DFT results

PBEsol predicts that Mn$_3$Zn$_{11}$ (space group Immm) has a longest Zn–neighbour distance in the first coordination sphere of 2.822 Å.
SevenNet-l3i5 (machine-learned potential) predicts that KTlZn$_2$Bi$_2$ (space group P$\bar{3}$m1) has a compression modulus of 18 GPa.
PBEsol gives SrAl$_2$HfO$_6$ (space group R32) an atomic volume of 10.2 Å³/atom.
r2SCAN predicts that Pb2Nb2O7 (space group C2/m) has a heat of formation of -2.35 eV/atom.